First-principles data

r2SCAN+rVV10 with HSE06 band edges gives a fluorine atom occupying a sulfur lattice site (F_S) in S3 Se1 Si2 [Cm] (Wyckoff position 2a (0.12, 0, 0.91)) a transition level above valence band (+1/0) of 1.33 eV, a transition level below conduction band (+1/0) of 2.16 eV, a transition level above valence band (0/-1) of 2.37 eV and a transition level below conduction band (0/-1) of 1.12 eV.